monoclinic PSe (space group P2_1/c), (302)-oriented surface
functional: r²SCAN+rVV10
E_surf: 0.15 J m⁻²